Simulation summary

tetragonal In2CuAgTe4(110) [I-4, tetragonal], Te termination above AgIn, from the bulk band edges by r2SCAN+rVV10 → ionisation energy 4.97 eV
chalcopyrite AgAlS2 [I-42d], interstitial Ag, in the growth that favours it most by r2SCAN with HSE06 band edges → E_form (E_F at midgap) 1.48 eV
n = 2 Ruddlesden–Popper Hf2Ba3S7(001), S termination above Ba, from the bulk band edges by r2SCAN+rVV10 → ionisation energy 4.39 eV
monoclinic ZrK2Ge2O7 [C2/c, monoclinic], Al_Ge defect by r2SCAN with HSE06 band edges (remark: further charges may be stable) → zero-phonon line (ZPL) for electron capture at q = 0 4.05 eV, Franck-Condon shift d_FC for capture of an electron by a center of charge 0 1.64 eV, avg. phonon energy (e⁻ capture at q = 0) 51 meV, Huang–Rhys factor (lower bound) for electron capture in the 0 charge state 32.3, classical barrier height E_b for radiationless electron capture at defect charge 0 0.89 eV, emission maximum assuming radiative electron capture by a center of charge 0 2.41 eV
hexagonal MgNH [P6/m, hexagonal], Va_Mg defect, crystallographic position 6j, x/a = 0.07, y/b = 0.43, z/c = 0 by r2SCAN with HSE06 band edges → no. of unpaired electrons for defect charge +2 0.00, no. of unpaired electrons for defect charge +1 1, no. of unpaired electrons for defect charge 0 0.00, no. of unpaired electrons for defect charge -2 0.00
V3Si0.5Ga0.5 [Pm-3n, cubic], chemically disordered alloy by r²SCAN → mean abs. μ_spin in V spheres 0.54 Bohr magnetons
cubic FeCo3S4(111) [P-43m, cubic], 3 Co termination above 4 S by r²SCAN → work function φ 5.29 eV
half-Heusler CoTiAs(111), As termination above Co and, on the other side, Ti termination above Co by r²SCAN → averaged surface energy E_surf 2.15 J/m^2, average isotropic surface stress (positive = tensile) 0.9 N/m
orthorhombic Ti2ZrN4(001) [Cmcm, orthorhombic], half a plane of ZrN termination above N by r²SCAN → work function φ 5.17 eV
Cs2TaCl6 [Fm-3m], (110) surface, ending in 2 Cl over Cs2TaCl2, from the bulk band edges by HSE06 → ionisation energy 5.03 eV
monoclinic HfO2 [P21/c, monoclinic], W_Hf-C_O by HSE06 (remark: the host may rearrange around C_O–W_Hf(+7); C_O–W_Hf(+7) may not be converged; C_O–W_Hf(+5) has rearranged away from the named sites; C_O–W_Hf can rearrange into a lower defect) → (7+/5+) CTL above the VBM 1.52 eV, (7+/5+) CTL below the CBM 4.16 eV
monoclinic Tl4SiS4 [Cc, monoclinic], Va_Si defect by r2SCAN+rVV10 with HSE06 band edges (remark: further charges may be stable) → (2+/0) CTL above the VBM 0.73 eV, (2+/0) CTL below the CBM 1.72 eV, (0/2-) CTL above the VBM 1.09 eV, (0/2-) CTL below the CBM 1.36 eV, (2-/4-) CTL above the VBM 1.55 eV, (2-/4-) CTL below the CBM 0.89 eV
I-WCu2S4, electron trapped by its own lattice distortion by r2SCAN+rVV10 (remark: no self-trapped carrier was found) → polaron self-trapping energy 0.00 eV
wurtzite-kesterite ZnCu2SiS4, Si_Zn defect, growth conditions giving the lowest defect formation energy by r2SCAN with HSE06 band edges (remark: further charges may be stable) → formation energy at the VBM for charge state -4 13.23 eV
α-Mg3N2, C_N defect, at (0, 0, 0), Wyckoff 8a by r2SCAN with HSE06 band edges → no. of unpaired electrons for defect charge +2 3, no. of unpaired electrons for defect charge +1 2, no. of unpaired electrons for defect charge 0 1, no. of unpaired electrons for defect charge -1 0.00
Ba3CaSi2 [Ibam], B on Si's site, in the growth that favours it most by r2SCAN with HSE06 band edges (remark: further charges may be stable) → E_form (E_F at midgap) 2.20 eV
orthorhombic GaInZnO4(010) [Cmcm, orthorhombic], half a plane of In2O4 termination above ZnGa, from the bulk band edges by HSE06 → electron affinity 4.97 eV
monoclinic Au2PtIrBa8(010) [P2/m, monoclinic], half a plane of Ba2Pt termination above Ba2Au by r²SCAN → perpendicular relaxation of the outermost barium atoms away from the slab's central plane -0.09 angstrom, perpendicular relaxation of the outermost platinum atoms away from the slab's central plane -0.43 angstrom
ThCr2B6 [Immm], (011) surface, ending in B over Th and, on the other side, ending in CrB over B by r²SCAN → averaged surface energy E_surf 2.98 J/m^2, average isotropic surface stress (positive = tensile) 1.2 N/m
rhombohedral MgBa2C6O6N6 [R-3, rhombohedral], Va_O defect, in equilibrium with the competing phases the host would decompose into by r2SCAN with HSE06 band edges (remark: further charges may be stable) → formation energy at the VBM for charge state +2 -0.65 eV, formation energy at the VBM for charge state +1 0.06 eV, formation energy at the VBM for charge state 0 2.35 eV, formation energy at the VBM for charge state -1 7.51 eV, formation energy at the VBM for charge state -2 13.47 eV
rhombohedral GaHf2C(10-14) [R-3m, rhombohedral], Hf termination above GaC by r²SCAN → specific surface energy 1.74 J/m^2
Sr2V0.75Mn0.25O4 [I4/mmm, tetragonal], chemically disordered alloy by HSE06 → theoretical band gap E_g 1.98 eV
monoclinic CdSiAsP [Cc, monoclinic], In_Cd defect, growth conditions giving the lowest defect formation energy by r2SCAN with HSE06 band edges → formation energy at the VBM for charge state +1 -0.53 eV, formation energy at the VBM for charge state 0 1.26 eV, formation energy at the VBM for charge state -1 3.39 eV
ZnO, interstitial manganese diffusion, +2 charge state, unpaired electrons: 5 by RPA+ on HSE06's orbitals (remark: this method missed its lab check) → ΔE_m for three-dimensional migration 0.75 eV